With r2SCAN+rVV10, we obtain for the reaction Zn-O + CH3OH → Zn-OCH3 + H-O of one molecule with one Zn-O bond in amorphous InGaZnO4 (at one 1.97 Å bond picked for a low transition state, with the attacked Zn bonded to 4 O, and the leaving O to 2 Zn and 2 In at angles of 84°, 113° and 166° to the bond, with the molecule beside it, before it reacts) (remark: a learned potential made the glass; other bonds change too) a Bader charge of the attacked Zn of 1.30 e, a Bader charge of the leaving O of -1.30 e, a Bader charge of the molecule's O of -1.26 e and a Bader charge of the transferred H of 0.65 e.
With ωB97M(2) with measured sublimation enthalpies and rev-vdW-DF2's formation energy of the solid, we obtain for the reaction Co(EtCp)2(g) + H2(g) + 2 SiH4(g) → CoSi2(s) + 7 C2H4(g) (remark: the same calculation in ωB97M-V missed its lab check) a reaction enthalpy at 298 K of 1.58 eV.
With r2SCAN-D4/SMD//B3LYP-D4, we obtain for the HF-mediated splitting of the Sc–O bond in the Sc(OH)2(H2O)-OSi(OH)3 cluster model of scandium silicate in aqueous media (3 added explicit waters, c(etchant) = 1 mol/L, via initial addition of the new group to the metal) (remark: this method missed its lab check; the metal has fewer neighbors than in many solids, so may react far more easily than its film; the metal may hold too few waters; ωB97M-V's barriers on metals are below measured ones; forms with a further bridge, which can be much lower, were left out) a Gibbs energy barrier at 25 °C (largest rise from the reactants or any minimum reached first) of 47.4 kJ/mol and a log10 of the Eyring rate per bond in s⁻¹ (25 °C, 1 mol/L of etchant) of 4.5.
Calculations on CO2 adsorbed on bare Cu(100) (coverage 0.99 per nm², intact) with r2SCAN+rVV10 yield a shortest nonbonded distance from adsorbate O to surface Cu of 3.03 Å and a largest change in C-O bond length on adsorption of 0.002 Å.
With RPBE//rev-vdW-DF2, we obtain for the reaction Ir(EtCp)(cod)* → Ir(EtCp)* + cod* on Ir(211) precovered with 7.7 CO per nm² (1.82 nm² cell, cod: 1,5-cyclooctadiene) (remark: the path may rise further; only an estimate, as no saddle converged; the reactant is unbound in this method, so this means little) an activation barrier from the adsorbed reactant of 4.62 eV.
With LAK on r2SCAN geometries, we obtain for an O atom (bonded to 2 Ga and 1 Zn; 3.78 Å from the defect) at interstitial H (charge -1; as a hydroxyl; nearest metals Zn at 2.4 Å, Zn at 2.4 Å, Zn at 2.6 Å, Zn at 2.7 Å and Zn at 3.2 Å) in amorphous Ga-Zn-O with Ga:Zn = 1:1 (remark: such values missed their lab check; a learned potential made the glass; metals trap two of the electrons; includes a lasting rearrangement of the glass) a quadrupole coupling C_Q of ¹⁷O of 5.49 MHz.
With rev-vdW-DF2//r2SCAN+rVV10, we obtain for the reaction Co(CO)3(NO) → Co(CO)2(NO)* + CO (neutral ligand's displacement) on hydroxylated monoclinic-phase HfO2 (-111), OH site density 2.3 per nm² terminal plus 2.3 per nm² bridging (lateral cell area of 1.31 nm²) (remark: not checked against measurements; a higher saddle may lie on the way) a transition-state energy (relative to the separated reactants) of 0.44 eV and a reverse barrier (from the adsorbed products) of 0.17 eV.
With optB88-vdW//rev-vdW-DF2, we obtain for CH3-precovered Ru(0001) (6.9 CH3 per nm²) with adsorbed HI (lateral cell area: 1.02 nm²) (remark: the same calculation in rev-vdW-DF2 missed its lab check on clean surfaces) an adsorption energy (negative if bound) of -0.28 eV.
Calculations on a Cl atom (bonded to 2 Zr of the surface) of reacted SiMe2Cl2 (split into C2H6ClSi (on O and Zr) and Cl (on Zr)) on clean monoclinic ZrO2(-111) surface (areal coverage of 0.75 per square nanometer) with r2SCAN ΔSCF on r2SCAN+rVV10 geometries (remark: its lab check passed, but had no case like this; other products may be lower) yield a core-level Cl 2p3/2 binding energy (from the vacuum level of the adsorbate-free surface, calibrated to one measured line) of 203.35 eV.
With HSE06-D3(BJ)//r2SCAN+rVV10, we obtain for the reaction Hf(Me2amd)* + F* + H(Me2amd)(g) → Hf(Me2amd)2* + HF(g) (Me2amd = N,N'-dimethylacetamidinate) at a top Hf atom (originally bonded to 6 F) on HfF4(-111) (A = 1.78 nm² per surface cell) (remark: not checked against measurements) a reaction energy of the ligand's uptake of -0.07 eV.
With r2SCAN+rVV10//rev-vdW-DF2, we obtain for Rh(CH2CHCH2)(CO)2 adsorbed on Si-terminated MnP-type RhSi(011) (axes b < a < c) precovered with 7.6 CH3 per nm² (lateral cell area: 1.58 nm²) (remark: the search may have missed a lower arrangement of the layer; a rough estimate, and no saddle; the path's top lies elsewhere) an energy to press the molecule through the layer, relative to the gas of 0.38 eV.
Calculations on a Zn atom (bonded to 4 O; 3.60 Å from the defect) at an O vacancy (charge +2; the missing O was bonded to 3 In and 1 Zn; nearest metals In at 2.2 Å, Zn at 2.4 Å, In at 2.4 Å, In at 2.5 Å and Zn at 2.8 Å) in amorphous In-Ga-Zn oxide (In:Ga:Zn = 2:1:3) with HSE06 on r2SCAN geometries (remark: such values missed their lab check; a learned potential made the glass) yield a quadrupole coupling C_Q of ⁶⁷Zn of -16.5 MHz.
With r2SCAN, we obtain for an In atom (bonded to 5 O; 3.70 Å from the defect) at an O vacancy (charge 0; the missing O was bonded to 1 In, 1 Ga and 1 Zn; nearest metals Zn at 1.6 Å, Ga at 1.6 Å, In at 2.2 Å, Ga at 3.2 Å and Ga at 3.7 Å) in amorphous In-Ga-Zn oxide (In:Ga:Zn = 3:2:1) (remark: such values missed their lab check, which had only other elements; a learned potential made the glass) a quadrupole coupling C_Q of ¹¹⁵In of -115 MHz and a field-gradient asymmetry η of 0.47.
Calculations on Ge_Si–Li_i in low quartz (SiO2) (ground-state structure at each charge state q) with r2SCAN (remark: not checked against measurements) yield a lowest principal value of the elastic dipole (positive if it expands the crystal) (charge +1, Fermi level at the valence band top) of 0.3 eV, a middle principal value of the elastic dipole (positive if it expands the crystal) (charge +1, Fermi level at the valence band top) of 1.3 eV and a highest principal value of the elastic dipole (positive if it expands the crystal) (charge +1, Fermi level at the valence band top) of 3.2 eV.
With rev-vdW-DF2, we obtain for the reaction NiCp(NO)* → Ni(Cp)* + NO* on Ni-terminated δ-Ni2Si(100) (axes b < a < c) precovered with 13.4 Si per nm² (1.05 nm² cell) (remark: this method missed its lab check on clean surfaces' barriers) an energy of the transition state relative to the gas-phase reactant of -2.15 eV.
With r2SCAN, we obtain for interstitial hydrogen in amorphous indium silicon oxide (In:Si = 5:1) (H bound to a pair of In atoms at distances of 1.80 and 2.14 Å, q = -1, no O closer to H than the one at 2.31 Å) (remark: a learned potential made the glass; this method's wavenumbers just missed their lab check) a highest harmonic wavenumber of H of 1527 cm-1 and a Bader charge of H of -0.42 e.
With PBEsol, we obtain for Pca2₁ ZrO2 with Sc on 12.5% and W on 6.25% of the cation sites (at zero stress, single quasirandom Zr26Sc4W2O64 supercell without domain walls, tensor axes: 1 long axis, 3 along P (P = 0 in fluorite)) (remark: not checked against measurements) an elastic constant C11 of 315 GPa, an elastic constant C22 of 347 GPa, an elastic constant C33 of 349 GPa, an elastic constant C23 of 114 GPa, an elastic constant C13 of 91 GPa and an elastic constant C12 of 118 GPa.
Calculations on an unsupported (001) nanosheet comprising 6 cationic layers of orthorhombic Pca21-Hf0.5Zr0.5O2 (polar axis c, Hf and Zr in alternating planes, 1×2 cell, with 2 OH⁻ on the positive face and 2 H⁺ on the negative face, doped with 2 In for Hf and 1 O vacancy per 53 Å² cell, dopants in the middle layers) with r2SCAN+rVV10 (remark: not checked against measurements) yield a mean effective coordination number of In of 5.7, a mean bond length of In of 2.174 Å, a mean Bader charge of In of 1.96 e, a shortest distance from In to In of 3.38 Å, a shortest distance from In to O vacancy of 1.97 Å and a mean change in the bond vectors far from the dopants of 0.14 Å.
With LAK + defect scattering theory, we obtain for O_i–V_Ta in tetragonal tantalum silicide Ta2Si (space group I4/mcm, tetragonal) (remark: not checked against measurements; spin-orbit coupling would change it) a residual resistivity in the dilute limit (averaged over directions) of 63.6 μΩ cm per at.%.
Calculations on the point defect Pd_C in cubic zirconium carbide ZrC (space group Fm-3m, cubic) (element-rich limits at μi = μi(pure element) or where a vacancy formation energy reaches zero, other compounds neglected) with PBEsol on r2SCAN geometries (remark: not checked against measurements) yield a solution energy (Zr-rich, Pd from bulk Pd) of 2.50 eV and a solution energy (C-rich, Pd from bulk Pd) of 3.46 eV.
Calculations on Sn_Ge–V_Si in zinc-blende Si0.5Ge0.5 (an ordered alloy, charge -1, spin 1/2, about Cs symmetry, nucleus: Si with 4 Ge at 2.39 to 2.40 Å, 7.14 Å from the atom with the most spin, mean of 2 alike) with r2SCAN on HSE06 geometries (remark: sensitive to the k-mesh; the isotropic part lacks core polarization) yield an isotropic ²⁹Si hyperfine coupling a of -6.42 MHz and an axial ²⁹Si hyperfine coupling b (A∥ = a + 2b) of -1.90 MHz.
With optB88-vdW//rev-vdW-DF2, we obtain for CH3OH* → CH3* + OH* on Hf/N-terminated HfN(100) (remark: the same calculation in rev-vdW-DF2 missed its lab check) an activation barrier from the adsorbed reactant of 0.80 eV and an energy of the transition state relative to the gas-phase reactant of -0.16 eV.
With r2SCAN+rVV10, we obtain for hexafluoroacetylacetone (enol) adsorbed on bare hexagonal La2O3(0001) (coverage 0.83 per nm², intact) a shortest bond from adsorbate C to surface La of 2.94 Å, a shortest bond from adsorbate F to surface La of 2.90 Å, a shortest bond from adsorbate O to surface La of 2.55 Å and a shortest bond from adsorbate C to surface O of 1.40 Å.
Calculations on the aqueous cleavage of the B-O bond of B(OH)2-OSi(OH)3 (a cluster model of borosilicate glass) by HF2⁻ (6 further explicit waters, etchant at 1 mol/L, associative path) with ωB97M-V/SMD//B3LYP-D4 (remark: this method missed its lab check) yield an electronic energy of the product complex relative to the separated reactants of -48.6 kJ/mol.
With HSE06, we obtain for an O atom (bonded to 4 Hf at 2.05 to 2.80 Å; 3.6 Å from the defect's centre; 3.4 Å into the amorphous HfO2 from the interface) at an O vacancy with added 2 F (charge 0; 0.2 Å into the amorphous HfO2 from the interface) in a stack of all-amorphous HfO2-on-InGa3Zn2O8 stack (remark: one small model of the interface; includes a wider rearrangement of the stack; a lower structure may be missing) an intrinsic-atomic-orbital (IAO) charge of O (ground state) of -0.78 e.
Calculations on a free-standing (101) slab of tetragonal (P42/nmc) Hf0.5Zr0.5O2 with 6 cation layers (indexed on a 3.6 × 3.6 × 5.2 Å cell, Hf and Zr in alternate planes, bare, doped with 1 N for O and 1 F for O per 45 Å² cell, dopants in the second cation layer) with one-shot HSE06 on r2SCAN+rVV10 orbitals and geometries (remark: not checked against measurements; the doped film is only metastable) yield a solution energy (taking up HF and NH3 and giving off H2O) of 1.282 eV per N.
Calculations on Ge in solid solution in hexagonal titanium silicide Ti5Si3 (space group P63/mcm, hexagonal) (element-rich limits at μi = μi(pure element) or where a vacancy formation energy reaches zero, other compounds neglected) with r2SCAN (remark: not checked against measurements) yield an equilibrium activation energy of diffusion as an interstitial, from its most stable site (Ti-rich) of 4.42 eV and an equilibrium activation energy of diffusion as an interstitial, from its most stable site (Si-rich) of 2.50 eV.
With RPBE//rev-vdW-DF2, we obtain for C6H6-precovered Mo(110) (1.7 C6H6 per nm²) with adsorbed HI (lateral cell area: 1.75 nm²) (remark: the same calculation in rev-vdW-DF2 missed its lab check on clean surfaces; an adsorbed state may be short-lived; the clean surface's cell may differ in width) a change in adsorption energy from the clean surface (positive if weaker) of 0.10 eV.
Calculations on an ordered monolayer of the alkyne C6H10 (C-H* + R-C≡CH → C-CH=CHR*, R = butyl) on diamond(111), with one H on each top C atom (5.21 molecules per nm², 2 per cell) with rev-vdW-DF2 yield a number of gauche bonds in the tails of 0 per cell, a mean number of bonds to the surface of 1 per molecule and a mean bond length from the molecule's C to the surface's C of 1.53 Å.
Calculations on substitutional defect Lu_W in an unsupported 2H-WS2 sheet one monolayer thick with r2SCAN+rVV10 (remark: such values missed their lab check) yield a transition level above valence band (+1/0) of -0.13 eV, a transition level below conduction band (+1/0) of 2.11 eV, a transition level relative to the vacuum level (+1/0) of -6.09 eV, a transition level above valence band (0/-1) of 0.79 eV, a transition level below conduction band (0/-1) of 1.19 eV and a transition level relative to the vacuum level (0/-1) of -5.16 eV.
With ωB97M-V//r2SCAN+rVV10, we obtain for CH4 adsorbed on GaN(0001), with three Cl for every four top Ga atoms (coverage 0.95 per nm², intact) (remark: not checked against measurements; the slab has an unscreened polarization field) an adsorption energy (negative if bound) of -0.13 eV.
Calculations on a shorted capacitor of wurtzite Al0.67Sc0.33N (0001) between Pt(111) electrodes (8 cation planes thick, ordered alloy with zigzag chains of the rarer cation, fcc Pt strained to fit the film, abrupt single-domain model, with Nb in place of the metal of the electrode's first plane at its top interface, polarized toward the top interface) with PBEsol on r2SCAN+rVV10 geometries (remark: not checked against measurements; an electrode reconstructed) yield an out-of-plane electric field in the film (negative if it opposes the polarization) of -0.8 MV/cm.